First-principles data

## NbBr5(ads) → NbBr4(ads) + Br(ads) on Si-terminated NbSi2(10-12), CH3-precovered at 6.5 nm⁻², 1.53 nm² of surface per periodic cell
harmonic transition-state theory on r2SCAN+rVV10//rev-vdW-DF2 results
remark: the same calculation in rev-vdW-DF2 missed its lab check on clean surfaces' barriers; the barrier may be far too high, as the path may not begin at the reactant's lowest pose; the surface itself rearranges; the layer rearranges into a higher form than its reference, and a lower one may exist; may include a further rebuilding of the surface; any barrier to entering the layer is left out; only an estimate, as no saddle converged; may be too fast, as any rise to the separated fragments isn't counted
base-10 logarithm of the reaction probability per incident gas molecule at 300 °C, if not blocked by the layer: -4.9

## amorphous In-Ga-Zn oxide (In:Ga:Zn = 2:3:1), 11 non-hydroxyl O atoms (those within 4 Å of the defect) at interstitial H (charge -1; as a hydroxyl; nearest metals Ga at 2.4 Å, Ga at 2.5 Å, In at 2.6 Å, Ga at 2.8 Å and In at 3.2 Å)
r²SCAN results
remark: not checked against measurements; a learned potential made the glass; the structure isn't a minimum in HSE06; metals trap two of the electrons, and in HSE06 such forms are almost never as stable as charge +1; without the cell's charged background, about 0.2 eV higher per unit of positive charge
average initial-state O 1s core-level binding energy shift relative to the same atoms in the defect-free structure: -0.06 eV

## fluorinated (-111) surface of monoclinic HfO2 with 18.3 fluorine atoms per square nanometer, one impact of a neutral 5 eV F atom, normal incidence, aimed 0.1 Å from the highest Hf atom, on a line passing 0.54 Å from an F 1.8 Å above the top and 0.10 Å from an Hf at the top, slab at 0 K, at the moment of greatest force on the projectile
r2SCAN molecular dynamics results
remark: one trajectory, not a mean
force acting on the projectile: 12.1 eV/Å
separation between the projectile and its nearest F neighbour: 1.45 Å
vertical distance of the projectile below the host's top atom (negative above it): -3.03 Å

## AlH(CH3)2_ad → AlH(CH3)_ad + CH3_ad on Br-precovered Al3Ti(110) (Al-term., 8.6 Br_ad/nm²), 1.4 nm² of surface per periodic cell
rev-vdW-DF2 results
remark: this method missed its lab check on clean surfaces' barriers; the layer has a lower arrangement that the search missed; the barrier may be far too high, as the path may not begin at the reactant's lowest pose; the surface itself rearranges; counts from the reactant's rearranged layer; may include a further rebuilding of the surface; only an estimate, as no saddle converged; it binds differently on the clean surface; the clean surface's value is doubtful
coverage-induced shift of the transition-state energy from its clean-surface value, both relative to the gas phase: 1.99 eV